At the DFT (r2SCAN) level, the (202̄5)[12̄10] symmetric tilt GB in hcp Ti shows a d_min(Ti-Ti) of 2.68 Å.